DFT results

compound; space group; method; E_f [eV/atom]; expt.
BaRu2Ga5; C2/m; DFT (r2SCAN); -0.47; -
Ba2SrTeO6; R-3; r²SCAN+rVV10; -2.65; -
Ba2BiScO6; Fm-3m; DFT-PBEsol; -2.52; -
Ca7K2; Cmcm, no. 63; r²SCAN+rVV10; 0.03; -
Bi5Cl4I4La3O8; Pmm2, no. 25; r²SCAN+rVV10; -2.06; -
K13Sc24S40; P3m1; r²SCAN+rVV10; -2.08; -
Al3BaLiN4; I41/a, no. 88; r²SCAN+rVV10; -1.35; -
Ni3B; Pnma; DFT (r2SCAN); -0.24; formation enthalpy = -88.9 kJ/mol (orthorhombic, 298 K)
Nb4S4Ta; I4/m, no. 87; DFT (r2SCAN); -0.99; -
Ag5Al25S38Se2; C2, no. 5; hybrid DFT (HSE06); -1.07; -
F6Mg2Sr; P-31m, no. 162; DFT (r2SCAN); -3.95; -
GaNa2ScSe4; P2/m, no. 10; hybrid DFT (HSE06); -1.35; -
C2N2NbTi3; R-3m, no. 166; DFT (r2SCAN); -1.38; -
Co4FeMn3Sb2; I4/mmm, no. 139; DFT (r2SCAN); -0.18; -
NiSmSn; Pnma, no. 62; DFT (r2SCAN); -0.69; -
Cs2GeSe3; C2/m; hybrid DFT (HSE06); -1.01; -